First-principles data

| crystal | case | method | remark | result |
|---|---|---|---|---|
| RuH2(PF3)2(a) → RuH2(PF3)(a) + PF3(a) at the Al-terminated RuAl(100) surface | - | harmonic transition-state theory on rev-vdW-DF2 | this method missed its lab check on barriers | base-10 logarithm of the forward reaction rate constant in s⁻¹ at 200 °C -4.0; base-10 logarithm of the forward reaction rate constant in s⁻¹ at 300 °C -0.8; base-10 logarithm of the forward reaction rate constant in s⁻¹ at 400 °C 1.5 |
| the reaction cyclo[C(CC)CCH(O)CHCHCH]* → cyclo[C(CC)CCH(O)CCHCH]* + H* on Mo(111) | - | harmonic transition-state theory on RPBE//rev-vdW-DF2 | - | base-10 logarithm of the forward reaction rate constant in s⁻¹ at 200 °C -1.9; base-10 logarithm of the forward reaction rate constant in s⁻¹ at 300 °C 0.8; base-10 logarithm of the forward reaction rate constant in s⁻¹ at 400 °C 2.7; log10 of the reverse rate constant in s⁻¹ at 300 °C, per site at unit coverages 3.7 |
| the reaction CH3C(C)(CH3)NH2* → CH3C(C)CH3* + NH2* on Ir(111) | - | harmonic transition-state theory on optB88-vdW//rev-vdW-DF2 | the same calculation in rev-vdW-DF2 missed its lab check on barriers | base-10 logarithm of the forward reaction rate constant in s⁻¹ at 200 °C 6.3; base-10 logarithm of the forward reaction rate constant in s⁻¹ at 300 °C 7.8; base-10 logarithm of the forward reaction rate constant in s⁻¹ at 400 °C 8.9; log10 of the reverse rate constant in s⁻¹ at 300 °C, per site at unit coverages 5.0 |
| the reaction Ru(acac)3* → Ru(CH3C(O)CHC(CH2)O)(acac)2* + H* on Ru(0001) precovered with 5.0 O per nm² | 1.59 nm² cell, acac: acetylacetonate | harmonic transition-state theory on rev-vdW-DF2 | this method missed its lab check on clean surfaces' barriers; may be too fast, as any rise to the separated fragments isn't counted | base-10 logarithm of the forward reaction rate constant in s⁻¹ at 200 °C 12.1; base-10 logarithm of the forward reaction rate constant in s⁻¹ at 300 °C 12.2; base-10 logarithm of the forward reaction rate constant in s⁻¹ at 400 °C 12.2 |
| CHOH* dissociation into HCO* and H* on the Si-terminated C49-TiSi2(021) surface (a < c < b) | - | harmonic transition-state theory on rev-vdW-DF2 | this method missed its lab check on barriers | base-10 logarithm of the forward reaction rate constant in s⁻¹ at 200 °C 11.1; base-10 logarithm of the forward reaction rate constant in s⁻¹ at 300 °C 11.5; base-10 logarithm of the forward reaction rate constant in s⁻¹ at 400 °C 11.8; log10 of the reverse rate constant in s⁻¹ at 300 °C, per site at unit coverages 4.6 |
| the reaction Si3H8* → SiH3SiHSiH3* + H* on Si-terminated tetragonal WSi2(112) | - | harmonic transition-state theory on r2SCAN+rVV10//rev-vdW-DF2 | the same calculation in rev-vdW-DF2 missed its lab check on barriers | base-10 logarithm of the forward reaction rate constant in s⁻¹ at 200 °C 9.4; base-10 logarithm of the forward reaction rate constant in s⁻¹ at 300 °C 9.8; base-10 logarithm of the forward reaction rate constant in s⁻¹ at 400 °C 10.2; log10 of the reverse rate constant in s⁻¹ at 300 °C, per site at unit coverages -2.8; log10 of the reactive uptake coefficient per gas-surface collision at T = 300 °C -2.3 |
| CH3(a) → CH2(a) + H(a) on the Si-terminated (112) face of the tetragonal polymorph of MoSi2 | - | harmonic transition-state theory on r2SCAN+rVV10//rev-vdW-DF2 | the same calculation in rev-vdW-DF2 missed its lab check on barriers; the surface itself rearranges | base-10 logarithm of the forward reaction rate constant in s⁻¹ at 200 °C -2.6; base-10 logarithm of the forward reaction rate constant in s⁻¹ at 300 °C 0.0; base-10 logarithm of the forward reaction rate constant in s⁻¹ at 400 °C 1.8; log10 of the reverse rate constant in s⁻¹ at 300 °C, per site at unit coverages 3.7 |
| elementary step Mo(NH)F6* → Mo(NH)F5* + F* on β-Mo2N(001) (Mo/N termination) | - | harmonic transition-state theory on r2SCAN+rVV10//rev-vdW-DF2 | the same calculation in rev-vdW-DF2 missed its lab check on barriers; may include the slab's own magnetism | base-10 logarithm of the forward reaction rate constant in s⁻¹ at 200 °C 11.0; base-10 logarithm of the forward reaction rate constant in s⁻¹ at 300 °C 11.3; base-10 logarithm of the forward reaction rate constant in s⁻¹ at 400 °C 11.5; log10 of the reverse rate constant in s⁻¹ at 300 °C, per site at unit coverages -1.4 |
| dissociation of adsorbed CH3CH2CH2CH into adsorbed CH3CH2CH2C and H on Co(0001) | - | harmonic transition-state theory on r2SCAN+rVV10//rev-vdW-DF2 | the same calculation in rev-vdW-DF2 missed its lab check on barriers | base-10 logarithm of the forward reaction rate constant in s⁻¹ at 200 °C 11.5; base-10 logarithm of the forward reaction rate constant in s⁻¹ at 300 °C 11.8; base-10 logarithm of the forward reaction rate constant in s⁻¹ at 400 °C 12.1; log10 of the reverse rate constant in s⁻¹ at 300 °C, per site at unit coverages 7.2 |
| AlH3Cl* dissociation to AlH2Cl* + H* on the NiAl(110) surface exposing both Al and Ni | - | harmonic transition-state theory on optB88-vdW//rev-vdW-DF2 | the same calculation in rev-vdW-DF2 missed its lab check on barriers | base-10 logarithm of the forward reaction rate constant in s⁻¹ at 200 °C 12.6; base-10 logarithm of the forward reaction rate constant in s⁻¹ at 300 °C 12.7; base-10 logarithm of the forward reaction rate constant in s⁻¹ at 400 °C 12.8; log10 of the reverse rate constant in s⁻¹ at 300 °C, per site at unit coverages 11.8 |
| hydrogen transfer from CH3CH2C* to the Sc/Si-terminated ScSi(010) surface (c < a < b axis convention) to give CH3CHC* and H* | - | harmonic transition-state theory on RPBE//rev-vdW-DF2 | the program warned about an electronic state | base-10 logarithm of the forward reaction rate constant in s⁻¹ at 200 °C 6.0; base-10 logarithm of the forward reaction rate constant in s⁻¹ at 300 °C 7.3; base-10 logarithm of the forward reaction rate constant in s⁻¹ at 400 °C 8.2 |
| dissociation step *CNC(CH2)NC → *CH2CNC + *CN on the (111) facet of Rh | - | harmonic transition-state theory on rev-vdW-DF2 | this method missed its lab check on barriers | base-10 logarithm of the forward reaction rate constant in s⁻¹ at 200 °C -0.1; base-10 logarithm of the forward reaction rate constant in s⁻¹ at 300 °C 2.1; base-10 logarithm of the forward reaction rate constant in s⁻¹ at 400 °C 3.7; log10 of the reverse rate constant in s⁻¹ at 300 °C, per site at unit coverages 6.1 |
| the reaction Ni(Cp)* + H* → Ni* + CpH* on Si-terminated NiSi2(111) | - | harmonic transition-state theory on optB88-vdW//rev-vdW-DF2 | the same calculation in rev-vdW-DF2 missed its lab check on barriers; the saddle is only one stage's, and another may be higher; DFT didn't follow the whole path | lg(kf/s⁻¹) at 200 °C, site-normalised, unit coverages -2.9; lg(kf/s⁻¹) at 300 °C, site-normalised, unit coverages -0.3; lg(kf/s⁻¹) at 400 °C, site-normalised, unit coverages 1.5; log10 of the reverse rate constant in s⁻¹ at 300 °C, per site at unit coverages 0.9 |
| dissociation of adsorbed CHC(O)CHO into adsorbed CHC(O)CO and H on Cu(111) | - | harmonic transition-state theory on rev-vdW-DF2 | this method missed its lab check on barriers | base-10 logarithm of the forward reaction rate constant in s⁻¹ at 200 °C 3.9; base-10 logarithm of the forward reaction rate constant in s⁻¹ at 300 °C 5.5; base-10 logarithm of the forward reaction rate constant in s⁻¹ at 400 °C 6.7; log10 of the reverse rate constant in s⁻¹ at 300 °C, per site at unit coverages 9.3 |
| Ir(cyclo[CCHCHCHCH])(CO)2* dissociation to Ir(CO)2* + cyclo[CCHCHCHCH]* over the Al/Ir-terminated (110) facet of IrAl | - | harmonic transition-state theory on optB88-vdW//rev-vdW-DF2 | the same calculation in rev-vdW-DF2 missed its lab check on barriers | base-10 logarithm of the forward reaction rate constant in s⁻¹ at 200 °C 3.7; base-10 logarithm of the forward reaction rate constant in s⁻¹ at 300 °C 5.4; base-10 logarithm of the forward reaction rate constant in s⁻¹ at 400 °C 6.6; log10 of the reverse rate constant in s⁻¹ at 300 °C, per site at unit coverages 8.3 |
| the reaction Ti(NH2)* → Ti* + NH2* on N/Ti-terminated TiN(100) | - | harmonic transition-state theory on RPBE//rev-vdW-DF2 | - | base-10 logarithm of the forward reaction rate constant in s⁻¹ at 200 °C -4.9; base-10 logarithm of the forward reaction rate constant in s⁻¹ at 300 °C -1.8; base-10 logarithm of the forward reaction rate constant in s⁻¹ at 400 °C 0.3; log10 of the reverse rate constant in s⁻¹ at 300 °C, per site at unit coverages 9.8 |
| the reaction TaBr2* → TaBr* + Br* on N-terminated ε-TaN(10-11) | - | harmonic transition-state theory on rev-vdW-DF2 | this method missed its lab check on barriers | base-10 logarithm of the forward reaction rate constant in s⁻¹ at 200 °C 12.4; base-10 logarithm of the forward reaction rate constant in s⁻¹ at 300 °C 12.4; base-10 logarithm of the forward reaction rate constant in s⁻¹ at 400 °C 12.4; log10 of the reverse rate constant in s⁻¹ at 300 °C, per site at unit coverages 8.8 |
| transfer of SiI from adsorbed cyclo[C(CH2CH3)(SiI)CHCHCHCH] to the Ni-terminated δ-Ni2Si(100) surface (axes b < a < c) to leave adsorbed ethylcyclopentadienyl | - | harmonic transition-state theory on rev-vdW-DF2 | this method missed its lab check on barriers; only an estimate, as no saddle converged | base-10 logarithm of the forward reaction rate constant in s⁻¹ at 200 °C 7.1; base-10 logarithm of the forward reaction rate constant in s⁻¹ at 300 °C 8.2; base-10 logarithm of the forward reaction rate constant in s⁻¹ at 400 °C 9.0 |
| the reaction SiH2* → SiH* + H* on Ru/Si-terminated CsCl-type RuSi(110) | - | harmonic transition-state theory on RPBE//rev-vdW-DF2 | - | base-10 logarithm of the forward reaction rate constant in s⁻¹ at 200 °C 8.0; base-10 logarithm of the forward reaction rate constant in s⁻¹ at 300 °C 8.9; base-10 logarithm of the forward reaction rate constant in s⁻¹ at 400 °C 9.6; log10 of the reverse rate constant in s⁻¹ at 300 °C, per site at unit coverages 10.2 |
| the reaction TiBr* + H* → Ti* + HBr* on Si-terminated TiSi(210) (axes b < c < a) | - | harmonic transition-state theory on RPBE//rev-vdW-DF2 | no saddle, and the path may rise further | lg(kf/s⁻¹) at 200 °C, site-normalised, unit coverages -10.6; lg(kf/s⁻¹) at 300 °C, site-normalised, unit coverages -6.2; lg(kf/s⁻¹) at 400 °C, site-normalised, unit coverages -3.1; log10 of the reverse rate constant in s⁻¹ at 300 °C, per site at unit coverages 12.5 |
| MoF6* + SiCl3* → MoF5* + SiCl3F* step on the (110) surface of Mo3Si with Si termination | - | harmonic transition-state theory on RPBE//rev-vdW-DF2 | the saddle is only one stage's, and another may be higher; DFT didn't follow the whole path | lg(kf/s⁻¹) at 200 °C, site-normalised, unit coverages -7.9; lg(kf/s⁻¹) at 300 °C, site-normalised, unit coverages -4.6; lg(kf/s⁻¹) at 400 °C, site-normalised, unit coverages -2.4; log10 of the reverse rate constant in s⁻¹ at 300 °C, per site at unit coverages -4.4 |
| reaction Ni(dmap)* → Ni* + dmap* on Ni/Si-terminated NiSi(111) | dmap: 1-dimethylamino-2-propoxide | harmonic transition-state theory on RPBE//rev-vdW-DF2 | - | base-10 logarithm of the forward reaction rate constant in s⁻¹ at 200 °C 1.5; base-10 logarithm of the forward reaction rate constant in s⁻¹ at 300 °C 3.6; base-10 logarithm of the forward reaction rate constant in s⁻¹ at 400 °C 5.0; log10 of the reverse rate constant in s⁻¹ at 300 °C, per site at unit coverages 7.5 |
| the reaction CCCHCO* → CHCO* + C2* on W(110) | - | harmonic transition-state theory on rev-vdW-DF2 | this method missed its lab check on barriers | base-10 logarithm of the forward reaction rate constant in s⁻¹ at 200 °C 5.6; base-10 logarithm of the forward reaction rate constant in s⁻¹ at 300 °C 6.9; base-10 logarithm of the forward reaction rate constant in s⁻¹ at 400 °C 7.9; log10 of the reverse rate constant in s⁻¹ at 300 °C, per site at unit coverages -1.5 |
| the reaction CH3N(CH3)CH2CN(CH2)CH3* → CH3N(CH3)CH2CN(CH)CH3* + H* on Al/Co-terminated CoAl(110) | - | harmonic transition-state theory on r2SCAN+rVV10//rev-vdW-DF2 | the same calculation in rev-vdW-DF2 missed its lab check on barriers; the slab's lower magnetic state isn't used | base-10 logarithm of the forward reaction rate constant in s⁻¹ at 200 °C 9.5; base-10 logarithm of the forward reaction rate constant in s⁻¹ at 300 °C 10.2; base-10 logarithm of the forward reaction rate constant in s⁻¹ at 400 °C 10.6; log10 of the reverse rate constant in s⁻¹ at 300 °C, per site at unit coverages 4.9 |
| AlH(CH2CHCH2)* dissociation to Al(CH2CHCH2)* + H* on the RhAl(110) surface exposing both Al and Rh | - | harmonic transition-state theory on rev-vdW-DF2 | this method missed its lab check on barriers | base-10 logarithm of the forward reaction rate constant in s⁻¹ at 200 °C 13.0; base-10 logarithm of the forward reaction rate constant in s⁻¹ at 300 °C 13.0; base-10 logarithm of the forward reaction rate constant in s⁻¹ at 400 °C 13.0; log10 of the reverse rate constant in s⁻¹ at 300 °C, per site at unit coverages 12.3 |
| SiHCH3* → SiCH3* + H* on the Si-terminated CoSi2(111) surface | - | harmonic transition-state theory on optB88-vdW//rev-vdW-DF2 | the same calculation in rev-vdW-DF2 missed its lab check on barriers; the barrier may be too low, as DFT didn't follow the whole path | base-10 logarithm of the forward reaction rate constant in s⁻¹ at 200 °C 4.2; base-10 logarithm of the forward reaction rate constant in s⁻¹ at 300 °C 5.7; base-10 logarithm of the forward reaction rate constant in s⁻¹ at 400 °C 6.7; log10 of the reverse rate constant in s⁻¹ at 300 °C, per site at unit coverages 5.0 |
| reaction Al(CH3CH(CH2)CH3)2(acac)* → Al(CH3CH(CH2)CH3)(acac)* + CH3CH(CH2)CH3* on Al-terminated θ-CuAl2(001) | acac: acetylacetonate | harmonic transition-state theory on optB88-vdW//rev-vdW-DF2 | the same calculation in rev-vdW-DF2 missed its lab check on barriers; the saddle has no imaginary mode on a rigid slab | base-10 logarithm of the forward reaction rate constant in s⁻¹ at 200 °C 5.4; base-10 logarithm of the forward reaction rate constant in s⁻¹ at 300 °C 6.7; base-10 logarithm of the forward reaction rate constant in s⁻¹ at 400 °C 7.6; log10 of the reverse rate constant in s⁻¹ at 300 °C, per site at unit coverages 3.1; log10 of the reactive uptake coefficient per gas-surface collision at T = 300 °C 0.0 |
| the reaction CH3CH2CHC* → CH3CHCHC* + H* on Al-terminated Al3Ti(110) | - | harmonic transition-state theory on optB88-vdW//rev-vdW-DF2 | the same calculation in rev-vdW-DF2 missed its lab check on barriers | base-10 logarithm of the forward reaction rate constant in s⁻¹ at 200 °C 2.2; base-10 logarithm of the forward reaction rate constant in s⁻¹ at 300 °C 4.2; base-10 logarithm of the forward reaction rate constant in s⁻¹ at 400 °C 5.6; log10 of the reverse rate constant in s⁻¹ at 300 °C, per site at unit coverages 5.9 |